Calculated properties

| compound | space group | theory | remark | result |
|---|---|---|---|---|
| B2MgO6Zr | No. 148 | hybrid DFT (HSE06) | - | ion-clamped dielectric constant 3.26; real part of the refractive index 1.81; double refraction 0.115; normal-incidence reflectivity from ε∞ 0.082; electronic polarizability 10.1 Å³ per formula unit |
| ZnBeSe2 | P-4m2 | hybrid DFT (HSE06) | - | ion-clamped dielectric constant 5.81; real part of the refractive index 2.41; double refraction 0.018; normal-incidence reflectivity from ε∞ 0.171; electronic polarizability 11.7 Å³ per formula unit |
| Ga2MgTe4 | No. 166 | hybrid DFT (HSE06) | - | ion-clamped dielectric constant 8.00; real part of the refractive index 2.83; double refraction 0.055; normal-incidence reflectivity from ε∞ 0.228; electronic polarizability 35.9 Å³ per formula unit |
| AsHgP | No. 160 | r2SCAN and r2SCAN+rVV10 | - | ion-clamped dielectric constant 13.0; ε_ion 0.48; real part of the refractive index 3.61; double refraction 0.563; normal-incidence reflectivity from ε∞ 0.321; electronic polarizability 14.2 Å³ per formula unit |
| Li2NaSb | No. 225 | hybrid DFT (HSE06) | - | ion-clamped dielectric constant 8.02; real part of the refractive index 2.83; double refraction 0.000; normal-incidence reflectivity from ε∞ 0.228; electronic polarizability 13.2 Å³ per formula unit |
| AsLaSrTe | No. 160 | hybrid DFT (HSE06) | - | ion-clamped dielectric constant 7.90; real part of the refractive index 2.81; double refraction 0.153; normal-incidence reflectivity from ε∞ 0.226; electronic polarizability 22.0 Å³ per formula unit |
| Ba2(PO4)I | P21/c | hybrid DFT (HSE06) | - | ion-clamped dielectric constant 2.95; real part of the refractive index 1.72; double refraction 0.043; normal-incidence reflectivity from ε∞ 0.070; electronic polarizability 17.0 Å³ per formula unit |
| CoF6Pt | No. 148 | hybrid DFT (HSE06) | - | ion-clamped dielectric constant 2.96; real part of the refractive index 1.72; double refraction 0.043; normal-incidence reflectivity from ε∞ 0.070; electronic polarizability 9.31 Å³ per formula unit |
| MnN3Sr2 | No. 2 | hybrid DFT (HSE06) | - | ion-clamped dielectric constant 5.96; real part of the refractive index 2.44; double refraction 0.396; normal-incidence reflectivity from ε∞ 0.175; electronic polarizability 13.8 Å³ per formula unit |
| CaGe2O7V | No. 5 | hybrid DFT (HSE06) | - | ion-clamped dielectric constant 3.84; real part of the refractive index 1.96; double refraction 0.050; normal-incidence reflectivity from ε∞ 0.105; electronic polarizability 15.5 Å³ per formula unit |
| AgV3O8 | P21/m | DFT (r2SCAN) | has imaginary modes | ion-clamped dielectric constant 6.14; real part of the refractive index 2.48; double refraction 0.438; normal-incidence reflectivity from ε∞ 0.181; electronic polarizability 22.5 Å³ per formula unit; frequency of the highest polar LO mode 1018 cm⁻¹ |
| F10NaSb3 | No. 173 | DFT (r2SCAN) | - | ion-clamped dielectric constant 2.53; ε_ion 8.55; real part of the refractive index 1.59; double refraction 0.096; normal-incidence reflectivity from ε∞ 0.052; electronic polarizability 18.0 Å³ per formula unit |